Simulation summary

Within r2SCAN+rVV10, IrNiGe2Si2 [R-3m] is found to have a density of states N(E) averaged over approximately EF ± 0.4 eV of 0.278 states/eV per atom. A neutral Bi-on-As antisite defect (Bi(As)) in Ga4AsBi3 [P-43m] (simulation box of 32 atoms) was studied in HSE06, where its density of states N(E) averaged over approximately EF ± 0.4 eV equals 0.034 states/eV per atom.